Simulation summary

We ran harmonic transition-state theory on r2SCAN+rVV10//rev-vdW-DF2 on the reaction AlCl3* → AlCl2* + Cl* on Al/Co-terminated CoAl(110) precovered with 6.6 Cl per nm² (0.91 nm² cell) (remark: the same calculation in rev-vdW-DF2 missed its lab check on clean surfaces' barriers; the energy of spin polarization is rev-vdW-DF2's; the layer rearranges into a higher form than its reference, and a lower one may exist; an adsorbed state may be short-lived; the saddle has no imaginary mode on a rigid slab; the slab's lower magnetic state isn't used; may be too fast, as any rise to the separated fragments isn't counted) and found that its log10(kf/s⁻¹) at 200 °C is 4.4, its log10(kf/s⁻¹) at 300 °C is 5.8 and its log10(kf/s⁻¹) at 400 °C is 6.7.